- TiV₅Mo₂ in I4/mmm: WC density of states within about 0.2 eV of the Fermi level 1.588 states/eV per atom
- YLu₅Ru₄Ni₂ in I4/mmm: PET-OMat-S (machine-learned potential) volume 18 Å³/atom
- A15 V₃Au in Pm3̄n: OFR2 formation energy -0.1 eV/atom
- Co3Ni in R-3m: MACE-MPA-0 (machine-learned potential) bulk modulus 205 GPa
- MgHg₂ZnTe₄ in P3m1: HSE06 hybrid DFT calculated smallest direct gap 0.923 eV
- CsK₂InBr₄ in I4/mmm: GLLB-SC mean electron effective mass 0.60 m_e
- CrWN₂ in Pmm2, -0.8% (001) biaxial strain: r2SCAN+rVV10 density of states within about 0.2 eV of the Fermi level 0.621 states/eV per atom, mean Fermi velocity 3.323 10⁵ m/s
- LaMnSiN in P4/nmm, without spin polarization: DFT (PBEsol) volume 15 Å³/atom
- Cs2K2HfS4 in C222: r2SCAN meta-GGA mean electron effective mass 0.57 m_e
- BaPdIrSi₂ in I4̄m2: SCAN (remark: doubtful: it includes the strain energy of another functional's geometry) formation energy -0.8 eV/atom
- La2Ni2SnSiP2 in P4mm: WC volume 20 Å³/atom
- diiron silicide (Fe₂Si) in P3̄m1, -0.5% (0001) biaxial strain: MS1 (remark: doubtful) net magnetic moment 0.7 μB/atom